DFT results

With GGA-PBEsol, we obtain for K2CdGeSe4 in I-4, #82 a lowest zone-centre optic mode frequency (negative when imaginary) of 34.36 1/cm, a mean clamped-ion dielectric constant of 5.577, a n_avg (long-wavelength limit, mean over directions) of 2.362 and a refractive index difference ne − no of -0.112.

With SevenNet-l3i5 (machine-learned potential), we obtain for Rb2NaInBr4 in P2/m, #10 a lowest zone-centre optic mode frequency (negative when imaginary) of 27.74 1/cm.

Calculations on Au5Se in P-62m with GGA-PBEsol yield a lowest zone-centre optic mode frequency (negative when imaginary) of -59.94 1/cm.

With PET-OMat-S (machine-learned potential), we obtain for NbCoPb in F-43m, #216 (on the lattice of NbIrPb) a lowest zone-centre optic mode frequency (negative when imaginary) of 132.2 1/cm.

With MACE-MPA-0 (machine-learned potential), we obtain for TiNb2Ga in P42/mmc, #131 a lowest zone-centre optic mode frequency (negative when imaginary) of 96.84 1/cm.

Calculations on delafossite AgInO2 in R-3m with BLYP yield a lowest zone-centre optic mode frequency (negative when imaginary) of 81.64 1/cm.

With GGA-PBEsol, we obtain for GaB2N2P in I-4m2, #119 (+2.4% biaxial strain in the (001) plane, other dimensions held) a lowest zone-centre optic mode frequency (negative when imaginary) of 210.5 1/cm.

Calculations on Mg4Au4GaSn3 in P-43m, #215 with r²SCAN yield a lowest zone-centre optic mode frequency (negative when imaginary) of 64.14 1/cm.